Within LAK on r2SCAN geometries, an H atom (neighbours Zn at 1.65 Å (which has 3 O), In at 1.94 Å (5 O); nearest O at 2.43 and 2.53 Å) at interstitial H (charge -1; as H on metal; nearest metals Zn at 1.6 Å, In at 1.9 Å, Zn at 2.4 Å, Zn at 2.7 Å and In at 2.8 Å) in In-Zn-O in the amorphous phase (In:Zn at. ratio 1:1) (remark: such values missed their lab check, which had only other elements; a learned potential made the glass; usually not the lowest form at this charge) is found to have a C_Q (e²qQ/h) of ²H of 0.049 MHz and an electric-field-gradient (EFG) asymmetry η of 0.54.
Within DFT-r2SCAN, non-polar orthorhombic (Pbcn) Hf0.5Zr0.5O2 with Sc on 6.25% of the cation sites and compensating vacancies on 1.56% of the O sites (clamped to the polar phase's (001) plane at -2% biaxial strain, in its own lowest orientation, one quasi-random Hf15Zr15Sc2O63 cell) (remark: not checked against measurements) is found to have a shortest cell edge in the pseudocubic setting of 4.950 Å, a second-longest pseudocubic lattice parameter of 5.152 Å and a longest pseudocubic lattice constant of 5.740 Å.
H atom loss from gaseous IrO2H2 to form IrO2H was studied in PBE0-D3(BJ)//ωB97X-D3(BJ) (remark: not checked against measurements), where its dissociation energy at 0 K equals 1.90 eV.
Within DFT-PBEsol, wurtzite Al0.67Sc0.33N with Hf on 2.08% of the cation sites and C on 2.08% of the anion sites (stress-free, one quasi-random Al31Sc16HfCN47 cell) is found to have a c-axis longitudinal speed of sound under open-circuit conditions of 8.15 km s⁻¹.
Within DFT-r2SCAN, B at the C position (B_C) in 3C-silicon carbide (space group #216) (charge-state-specific ground-state geometry) (remark: the spin is unsure; one charge would lose its carrier to a band; not checked against measurements) is found to have a trap level Et − Ev (+/0) of -0.02 eV, a rate of change with pressure of ET − EV for the (+1/0) level of 1 meV/GPa and a pressure dependence of the (+1/0) level depth below EC, d(EC − ET)/dP of -4 meV/GPa.
the aqueous cleavage of the As-O bond of As(OH)2-OAs(OH)2 (a cluster model of the native oxide of a III-V compound of As) by H3PO4 (3 additional explicit water molecules, 1 M etchant, direct pathway without adduct formation) was studied in ωB97M-V/C-PCM//B3LYP-D4 (remark: this method missed its lab check; the change with temperature is unreliable), where its log10 of the per-bond transition state theory rate in s⁻¹ at 80 °C in 1 M etchant equals 2.5 and its log10 of the per-bond transition state theory rate in s⁻¹ at 160 °C in 1 M etchant equals 2.4.
Within B2GP-PLYP-D3(BJ)//ωB97X-D3(BJ), gaseous Zr(OEt)3 (name: triethoxozirconium) (remark: not checked against measurements) is found to have a vertical IE of 5.90 eV, an IE_ad of 5.67 eV, a vertical electron affinity EA_v of 0.25 eV, an EA_adiab of 0.30 eV and a negative-ion vertical detachment energy of 0.32 eV.
P at the Al position (P_Al) in wurtzite aluminum nitride (charge -3, spin 1/2, about C1 symmetry, nucleus: Al with 4 N at 1.82 to 1.89 Å, 3.13 Å from the atom with the most spin) was studied in DD-PBE0 on HSE06 geometries (remark: this charge is never the stable one), where its e²qQ/h of ²⁷Al equals -3.64 MHz and its atomic spin population (Voronoi partitioning) equals 0.009 electrons.